Computed values

[DFT-r2SCAN] Ti5Cu8Ga3 (P4/mmm) (remark: the magnetic order is undecided): largest atomic moment = 0.68 μB, magnetisation = 0.00 T, size of the spin polarisation at Fermi level = 0.00 %, lead of parallel spins over the best other order = -3 meV per magnetic atom
[DFT-r2SCAN] RbLi(NO3)2 (P-4m2, tetragonal): formation energy = -0.97 eV per atom
[DFT-r2SCAN] gold hafnium oxide (Au2Hf2O5) (C2, monoclinic): theoretical band gap = 0.43 eV
[DFT-r2SCAN] CrCoIrPdPtZn3 (P4/nmm, tetragonal): formation energy = -0.34 eV per atom
[DFT-r2SCAN] intermetallic Mg2ZrCr (P4/nmm, tetragonal): density = 3.92 g/cm³, energy above competing phases = 55 meV/atom, cohesive energy = 3.11 eV/atom, states at Fermi level = 0.46 per eV per atom
[DFT-r2SCAN] calcium zirconium arsenide (Ca3Zr4As3) (P2_1/m, monoclinic): density = 4.76 g/cm³, energy above competing phases = 374 meV/atom, cohesive energy = 4.42 eV/atom, states at Fermi level = 0.30 per eV per atom
[DFT-r2SCAN] Sr4CuO5 (R-3m) (remark: the magnetic order is undecided): net magnetic moment = 0.00 μB per atom
[PBEsol+DMFT at 600 K with a fixed double counting] Ti4Cr2InGe (P-4m2), double counting: fixed, bands: pbesol, kelvin: 600: magnetic ions' share of the states at the poorer edge of the gap by DMFT, taken as 0 if there is no gap or a wide band sets it = 0.00 %
[r2SCAN+U] calcium iron scandium oxide (CaFeScO4) (P2_1/c, monoclinic): density = 4.34 g/cm³, energy above competing phases = 12 meV/atom
[DFT-r2SCAN] La4Mn3AlSi4B12 (120) (C222, orthorhombic): surface energy = 1.33 J/m²
[DFT-r2SCAN] tantalum platinum boride (TaPt2B) (P4/nmm, tetragonal): volume = 13.8 Å³ per atom
[r2SCAN+rVV10] MnSb2Se5 (P2_1/m, monoclinic): largest atomic moment = 3.42 μB, magnetisation = 0.17 T, size of the spin polarisation at Fermi level = 75 %, lead of parallel spins over the best other order = 5 meV per magnetic atom
[DFT-r2SCAN] FeRhAl2 (Pmmn), (111) surface: surface energy = 1.88 J/m²
[DFT-PBEsol] iron silicide (Fe5Si3) (I4/mcm, tetragonal), (101)-oriented surface: work function = 4.68 eV
[DFT-r2SCAN] NiPd5Se (P4/mmm) (remark: the magnetic order is undecided): net magnetic moment = 0.26 μB per atom
[r2SCAN+U] Co2MnSiO6 (P2_1/c, monoclinic) (remark: the magnetic order is undecided): largest atomic moment = 2.61 μB, magnetisation = 0.00 T, lead of parallel spins over the best other order = -21 meV per magnetic atom
[r2SCAN+U] molybdenum(III) oxide (0001) (R-3c, rhombohedral): ionization potential = 4.65 eV
[DFT-r2SCAN] strontium cobalt niobium nitride (SrCo2NbN3) (P4/nmm, tetragonal) (remark: the magnetic order is undecided): largest atomic moment = 1.33 μB, magnetisation = 0.31 T, size of the spin polarisation at Fermi level = 59 %, lead of parallel spins over the best other order = 3 meV per magnetic atom
[r2SCANh] barium chromium ruthenium hydride (BaCrRuH6) (Cc, monoclinic): largest atomic moment = 2.80 μB, magnetisation = 0.00 T, lead of parallel spins over the best other order = -33 meV per magnetic atom
[DFT-r2SCAN] intermetallic Ti2V5Al (P4/mmm, tetragonal): bulk modulus = 132 GPa
[r2SCAN+rVV10] P3O7 (Cc): net magnetic moment = 0.00 μB per atom
[r2SCAN+rVV10] TlFeO2 (P21): gain of the lowest order found, collinear or not, over the try's own = 23.5 meV per magnetic atom, gain of a non-collinear order with the crystal held = 16.4 meV per magnetic atom, angle between the nearest spins that lie on no one line = 134 °, gain of a non-collinear order over the lowest collinear one = 23.5 meV per magnetic atom, gain of a non-coplanar order over the lowest flat or collinear one = 0.0 meV per magnetic atom, lead of the lowest order, collinear or not, over parallel spins = 413 meV per magnetic atom
[DFT-r2SCAN] hafnium titanium nitride (Hf3TiN5) (P6_3/mmc, hexagonal): density = 10.16 g/cm³, energy above competing phases = 106 meV/atom, cohesive energy = 7.09 eV/atom, states at Fermi level = 0.20 per eV per atom
[r2SCAN+rVV10] intermetallic NdPd2Sn (Pnma, orthorhombic), spin-paired calculation: density = 9.67 g/cm³, states at Fermi level = 0.508 per eV per atom
[DFT-r2SCAN] lanthanum palladium antimonide (LaPdSb) (F-43m, cubic): volume = 26.6 Å³ per atom
[DFT-HSE06] magnesium beryllium nitride (MgBe5N4) (R3m, rhombohedral): theoretical band gap = 3.62 eV
[r2SCAN+rVV10] V2OS3 (P2_1/m, monoclinic): theoretical band gap = 0.00 eV
[r2SCAN+rVV10] scandium aluminum niobium telluride (ScAlNb2Te6) (R-3m, rhombohedral): volume = 28.0 Å³ per atom
[LAK] calcium magnesium zinc phosphide (Ca2Mg3ZnP4) (P-3m1, trigonal): net magnetic moment = 0.00 μB per atom
[DFT (LDA)] manganese tantalum niobium sulfide (MnTa19Nb4S16) (Pm, monoclinic): formation energy = -0.82 eV per atom
[r2SCAN+U] magnesium titanium oxide (MgTi14O25) (P1, triclinic) (remark: not an altermagnet, but too close in energy to one to be ranked): spin polarisation of a current along its best direction = 0.00 %, largest altermagnetic splitting = 0.00 eV, mean altermagnetic splitting = 0.000 eV
[r2SCAN+rVV10] Bi2B6O9 (P321, trigonal): net magnetic moment = 0.00 μB per atom